First-principles data

In experiments on unstrained AlAs (zincblende, F-43m), the band gap is 2.15 eV (300 K, indirect). Within GGA-PBEsol, aluminum arsenide (AlAs) (Cmc2₁) ((101̄0) biaxial strain, ε∥ = -1%) is found to have a calculated maximum gap around the Fermi energy of 1.513 eV and a calculated electronic gap between occupied and empty levels of 1.513 eV. Within r²SCAN, a (112̄0) slab of zirconium niobium carbide ZrNbC₂ (R3̄m) (t_film = 9.6 Å) is found to have a near-Fermi-level density of states (DOS, window half-width ≈ 0.2 eV) of 0.361 states/eV per atom. Cr₃Ag₂Se₅STe (P31m) was studied in MACE-MPA-0 (machine-learned potential) (remark: doubtful: the cell and its end members may not have kept one structure), where its alloy formation enthalpy from the P6̄2m parent compounds Ag₂Cr₃S₆Te and Ag₂Cr₃Se₆Te equals -5.930 meV/atom. The (111) surface of LaIn3 (Pm-3m) (5.5 Å film) was studied in GGA-PBE, where its near-Fermi-level density of states (DOS, window half-width ≈ 0.2 eV) equals 0.635 states/eV per atom. Within r²SCAN, WMo2VS6O2 (Cm) (remark: doubtful: it includes the strain energy of another functional's geometry) is found to have a formation enthalpy of -1.22 eV per atom. Within GGA-PBE, the MnP-type nickel monosilicide(001) surface (Pnma) (t_film = 8.3 Å) is found to have a near-Fermi-level density of states (DOS, window half-width ≈ 0.2 eV) of 0.517 states/eV per atom. Within GGA-PBE, Sn-site Al in ordered Sn₀.₅Ge₀.₅ (F4̄3m) (substituted fraction x = 1/16) (remark: doubtful: it includes the strain energy of another functional's geometry) is found to have a ΔE_sub of -0.01 eV. WReS3Te (P21/m) was studied in r2SCAN+rVV10, where its volume per atom equals 20.0 Å3/atom. A neutral Mg vacancy in MgAl2S4 (Fd-3m) (28-atom cell) was studied in LAK, where its M_tot per cell equals 2 μB and its largest local magnetic moment (spin contribution) equals 0.307 μB. Within vdW-DF-cx, Pd-site Ag in C15 Laves phase Pd₂Ba (substituted fraction x = 1/16) (remark: doubtful: it includes the strain energy of another functional's geometry) is found to have a ΔE_sub of 0.78 eV. A (11-20) film of CdHgTe2 (about 9 Å thick ({110} on the underlying cubic axes), with S for the outermost Te) was studied in GGA-PBE, where its ionization energy equals 5.40 eV. Within HSE06@PBE, the ordered Hg₀.₅Zn₀.₅S(112̄0) surface (R3m) (t_film = 6.0 Å) is found to have a calculated band gap of 2.44 eV.